At the HSE level, a vacant Ge site near the interface between a SiO2 layer and the underlying Si0.75Ge0.25(001) held at the in-plane lattice constant of Si (2.1 Å deep in Si0.75Ge0.25 from interface 1, site coordinated by 1 Ge and 3 Si) (remark: one site in one model; one charge is only metastable; the defect moves or rebonds away from this site; includes a wider rearrangement of the stack; its rebonding leaves an atom further out short of a bond; not converged with the cell's size; this method missed its lab check; includes rebonding) shows a reorganization energy in the final charge state, q = +2 → +1 of 0.19 eV and a mass-weighted displacement ΔQ between charge states +2 and +1 of 16.5 amu^½ Å.